First-principles data

According to r2SCAN, Ir6Zn [I4/mmm] has a ΔH_f of -0.04 eV atom⁻¹.
According to r2SCAN, CoMn3MoN5 [Pnma] has a ΔH_f of -0.47 eV atom⁻¹.
According to r2SCAN, V3Ge2C2 [P63/mmc, No. 194] (without spin polarization) has a ΔH_f of -0.41 eV atom⁻¹.
At the r²SCAN+U level, CaNiO3 [P6322, No. 182] shows a ΔH_f of -1.84 eV atom⁻¹.